Simulation summary

[r2SCAN meta-GGA] Nb self-diffusion in bulk bcc Nb (remark: this method missed its lab check): E_f(V_Nb) = 2.80 eV, niobium self-interstitial formation energy = 3.86 eV